First-principles data

According to DFT-r2SCAN, CaCrNb2N4 (space group Cmcm) has a heat of formation of -1.1 eV atom⁻¹.